DFT results

According to revTPSS, RuPd2Ni3Si3 (Amm2) has a calculated energy gap of 0.0 eV.
At the GGA-PBEsol level, tantalum niobium nitride (Ta₂NbN₃) (P6̄2m) (ε_biax = -1.5% in the (0001) plane) shows a calculated energy gap of 0.0 eV.